{"formula": "R-stacked bilayer of trigonal prismatic MoS2 with the top-layer anions directly above the bottom-layer metal atoms", "case": "under -4% biaxial strain, stacking listed bottom to top, anions in uppercase", "xc": "rev-vdW-DF2", "remark": "not checked against measurements; sensitive to the choice of valence shells", "interlayer spacing between the facing atomic planes [Å]": 3.091}